Formula, Symmetry, Theory, Remark, Result
RbAuTe, P6_3/mmc, r2SCAN+rVV10, -, net moment 0.0 μB per atom
KPt2ScS6, P-31m, r2SCAN+rVV10, -, volume 24 Å³ per atom
Cs2BeSiO4, C2, Slack's formula on r2SCAN+rVV10's elastic constants, -, lattice thermal conductivity at 300 K by Slack's formula 0.9 W/(m K)
BaAlGe, P-6m2, r2SCAN+rVV10, -, net moment 0.0 μB per atom
Mn16O31, Fmm2, r2SCAN+U, the magnetic order is undecided, largest atomic moment 3.14 μB; magnetisation 0.05 T; lead of parallel spins over the best other order -15 meV per magnetic atom
La3Mg4Cu2, P-62m, PBE, -, density 4.59 g/cm³; cohesive energy 2.98 eV/atom; states at Fermi level 1.04 per eV per atom
L21 Fe2CoGa, -, PBE, -, energy of formation 0.0 eV per atom
GdPt2Si2, P4/nmm, PBE, -, bulk modulus 150 GPa
K2PbO3, Cmc21, DD-r2SCANH with spin-orbit coupling, -, calculated band gap 4.0 eV
KMoO3, Pm-3m, r2SCAN, the magnetic order is undecided, net moment 0.0 μB per atom
Tl4HgSeS2, C2/m, r2SCAN+rVV10, -, energy of formation -0.3 eV per atom
K2Ni2PtO6, R3, r2SCAN, -, largest atomic moment 1.62 μB; magnetisation 0.00 T; lead of parallel spins over the best other order -2 meV per magnetic atom
Mn2F5, C2/m, PBE+U, -, volume 16 Å³ per atom
GdTl8Ge, Cmcm, r2SCAN, -, density 10.78 g/cm³; energy above competing phases 37 meV/atom; cohesive energy 2.60 eV/atom; states at Fermi level 0.48 per eV per atom
LiMgVF7, C2, r2SCAN+U, -, density 2.94 g/cm³; energy above competing phases 39 meV/atom
Rb2V5O10, P1, r2SCAN+U, -, calculated band gap 0.5 eV